Simulation summary

[hybrid DFT (HSE06)] α-quartz SiO2 (P3221), vacancy of O next to interstitial H, charge 0, spin 1/2, about C1 symmetry, nucleus: O with 2 Si at 1.62 to 1.63 Å, 1.63 Å from the atom with the most spin (remark: this charge is never the stable one): principal component of A(¹⁷O) with the smallest absolute value = -41.9 MHz, ¹⁷O A-tensor eigenvalue of intermediate magnitude = -43.0 MHz, largest-magnitude principal value of the ¹⁷O hyperfine tensor = -76.5 MHz, core correction A_1c to the ¹⁷O Fermi-contact hyperfine coupling = 8.12 MHz
[LAK on r2SCAN geometries] amorphous In-Ga oxide (In:Ga = 1:5), Ga atom (neighbours O at 1.89, 1.91, 1.93, 1.93 and 2.01 Å; nearest metal Ga at 2.87 Å; 3.29 Å from the defect) at an O vacancy holding one H (charge 0; as H on metal; the missing O was bonded to 3 Ga; nearest metals Ga at 1.8 Å, Ga at 1.9 Å, Ga at 2.2 Å, Ga at 3.3 Å and In at 3.9 Å) (remark: a learned potential made the glass; the structure isn't a minimum in HSE06; this form is never the stable one in HSE06): local s spin magnetization inside the PAW sphere = 0.007 electrons, p-orbital spin population in the atom's PAW sphere = 0.006 electrons, d-orbital spin population in the atom's PAW sphere = 0.001 electrons
[ωB97M-V/SMD//B3LYP-D4 with no outer waters] [MoO2(O2)2]2- in aqueous media, roughly pentagonal pyramidal, singlet, ligand bound by 4 O; ligand, in any protonation state: peroxide: highest occupied molecular orbital (HOMO) energy = -8.755 eV, lowest virtual orbital energy ε_L (possibly a diffuse state) = 0.998 eV, implicit-solvent free energy of solvation = -884.3 kJ/mol, μ about the COM = 0.65 D
[rev-vdW-DF2] the reaction SiHCl3* → SiCl3* + H* on Si-terminated tetragonal MoSi2(112): Si-H separation at the saddle point for the dissociating bond = 1.60 angstrom, rigid-slab imaginary frequency at the first-order saddle point, given as a positive number = 114 cm^-1, Q_ads^TS (Bader, net) = -0.36 e, zero-point energy contribution to the forward activation barrier = -0.08 eV